Simulation summary

We ran TASK on interstitial H near the interface of amorphous SiO2 on amorphous InGaZnO4 (model 2) (5.0 Å into the amorphous InGaZnO4 from interface 1, bonded to 1 O at charge +1, bonded to 2 In at charge -1) (remark: one site in one model; shallow levels aren't counted) and found that its stable charge across the gap of amorphous InGaZnO4 is 1 e.